First-principles data

Pb5ThHf4O15 (11-20) in R3c by r²SCAN -> surface energy 1.10 J m-2
Mg3Al2Si3O12 garnet (100) by r²SCAN -> surface energy 1.79 J m-2